Crystal & System & Method & Remark & Result \\
\hline
MoSSe & sheet & DFT-PBEsol & - & average in-plane Young's modulus of the sheet 123.3 N/m \\
ZrSnS4 & sheet & PET-OMat-S (machine-learned potential) & - & average in-plane Young's modulus of the sheet 57.30 N/m \\
GeSe & ultrathin sheet & DFT-PBE & - & average in-plane Young's modulus of the sheet 30.75 N/m \\
PbPSe3 & ultrathin sheet & PET-OMAD-S (machine-learned potential) & - & average in-plane Young's modulus of the sheet 15.82 N/m \\
ZrSe2 & sheet & optB88-vdW & - & average in-plane Young's modulus of the sheet 64.32 N/m \\
NbS2Cl2 & ultrathin sheet & DFT-r2SCAN & - & average in-plane Young's modulus of the sheet 56.96 N/m \\
MoW2Se6 (molybdenum tungsten selenide) & ultrathin sheet & Stillinger-Weber (force field) & - & average in-plane Young's modulus of the sheet 117.8 N/m \\
CdI2 & sheet & DFT-PBEsol & - & average in-plane Young's modulus of the sheet 24.38 N/m \\
MoSe2 (molybdenum selenide) & ultrathin sheet & Stillinger-Weber (force field) & - & average in-plane Young's modulus of the sheet 103.2 N/m \\
WSe2 & sheet & PET-OMat-S (machine-learned potential) & - & average in-plane Young's modulus of the sheet 105.3 N/m \\
MoTe2 (molybdenum telluride) & ultrathin sheet & DFT-PBEsol & - & average in-plane Young's modulus of the sheet 87.12 N/m \\
WS2 (tungsten sulfide) & ultrathin sheet & PET-OMAD-S (machine-learned potential) & - & average in-plane Young's modulus of the sheet 134.2 N/m \\
SnScSbSe4 & ultrathin sheet & DFT-PBEsol & - & average in-plane Young's modulus of the sheet 86.68 N/m \\
WTe2 & sheet & DFT-PBE & - & average in-plane Young's modulus of the sheet 85.92 N/m \\
BiSbSTe2 & ultrathin sheet & DFT-PBE & - & average in-plane Young's modulus of the sheet 41.99 N/m \\
W2S3Se & ultrathin sheet & DFT-r2SCAN & - & average in-plane Young's modulus of the sheet 141.6 N/m \\
ScAsSe2Te & sheet & DFT-PBE & - & average in-plane Young's modulus of the sheet 74.86 N/m \\
BN & sheet & SevenNet-0 (machine-learned potential) & - & average in-plane Young's modulus of the sheet 198.2 N/m \\
PtSSe & ultrathin sheet & DFT-PBEsol & - & average in-plane Young's modulus of the sheet 73.57 N/m \\
SrBrI & ultrathin sheet & DFT-PBE & - & average in-plane Young's modulus of the sheet 15.13 N/m \\
Sb2Te3 & sheet & DFT-PBEsol & - & average in-plane Young's modulus of the sheet 58.82 N/m \\
MnCl2 (manganese chloride) & ultrathin sheet & DFT-PBE & not the ground state & average in-plane Young's modulus of the sheet 30.67 N/m; maximum atom-resolved spin moment 4.447 Bohr magnetons \\
YTeI & ultrathin sheet & PET-OMat-S (machine-learned potential) & - & average in-plane Young's modulus of the sheet 26.52 N/m \\
SnSb2Te4 & ultrathin sheet & DFT-r2SCAN & - & average in-plane Young's modulus of the sheet 79.42 N/m \\